Calculated properties

[r²SCAN+rVV10] α-cristobalite SiO₂(101) at a single-silanol coverage of 4.9 groups/nm², etch step (*O)3Si(NH2) + HF(g) → (*O)2SiF(NH2) + *OH (HF breaking the Si-O back bond), 1.63 nm² cell: Si-F distance at the transition state (a bond that the reaction forms) = 1.93 Å, O-H distance at the transition state (a bond that the reaction forms) = 1.11 Å, F-H distance at the transition state (a bond that the reaction breaks) = 1.27 Å, Si-O distance at the transition state (a bond that the reaction breaks) = 1.79 Å, lower bound on the transition state's imaginary frequency = 485 cm-1